Calculated properties

tetragonal KPb14MoS16 [I4/mmm]
functional: r²SCAN+rVV10
theoretical density: 7.13 g/cm³
energy relative to the most stable decomposition products: 31 meV per atom
atomization energy per atom: 3.79 eV/atom

tetragonal TlGaSe2 (thallium gallium diselenide) [P-4m2]
functional: r²SCAN+rVV10
theoretical density: 6.05 g/cm³
energy relative to the most stable decomposition products: 176 meV per atom
atomization energy per atom: 3.19 eV/atom
lab value: TlGaSe2 (C2/c): density = 6.4 g/cm³

rhombohedral Ga2Mo3O12 (gallium molybdate) [R-3]
functional: DFT (r2SCAN)
net spin moment: 0.00 Bohr magnetons per atom

Cs2Rh2Cu4As5 [I4/mmm], (001) surface
functional: DFT (r2SCAN)
surface energy γ: 0.34 J/m^2

rhombohedral La6VO12 [R-3]
functional: DFT (r2SCAN)
maximum local moment m_max: 0.09 μB
net magnetization: 0.04 T
Fermi-level spin polarization magnitude: 97 %
FM stabilisation energy against the most favourable competing order: 36 meV per magnetic atom

KTaO3 [Pm-3m], (211) surface
functional: DFT (r2SCAN)
ionisation energy: 6.67 eV

tetragonal K2HgTiTe4 [I-42m]
functional: r²SCAN+rVV10
theoretical density: 5.31 g/cm³
energy relative to the most stable decomposition products: 27 meV per atom
atomization energy per atom: 3.03 eV/atom

triclinic VO[BO2F(OH)] [P-1]
functional: r²SCAN+U+rVV10
modulus of rigidity (G): 24 GPa
E: 56 GPa